1. BaAl2Ga2 in No. 139: HSE06 E_f -0.4 eV/atom
2. CuPbSeTe in No. 31: rVV10 E_f -0.2 eV/atom
3. ZnAc2O4 in No. 139: SCAN (remark: doubtful: it includes the strain energy of another functional's geometry) E_f -3.1 eV/atom
4. Cu5In in No. 12: PET-OMat-S (machine-learned potential) E_f 0.0 eV/atom
5. Y2SnSe4 in No. 12: r2SCAN E_f -1.6 eV/atom
6. CsSn4Bi3 in No. 123: AM05 E_f -0.1 eV/atom
7. Ta2V2WCr in No. 99: HSE06 E_f 0.1 eV/atom
8. CdCoSnSe4 in No. 82: PBEsol (remark: not the ground state) E_f -0.3 eV/atom
9. Au6LiAgZn4 in No. 139: AM05 (remark: doubtful: it includes the strain energy of another functional's geometry) E_f -0.2 eV/atom
10. PbSi6C2Ge5 in R3m: HSE06 E_f 0.4 eV/atom
11. Fe2CoMn2Ni in No. 99: r2SCAN E_f 0.1 eV/atom
12. LaNi3ZnAl in No. 10: MACE-MPA-0 (machine-learned potential) E_f -0.4 eV/atom